DFT results

LaO3 (Cmcm), (100) surface, 10.1 Å film by r2SCAN meta-GGA → mean density of states in a window of roughly ±0.2 eV centred on EF 0.184 states/eV per atom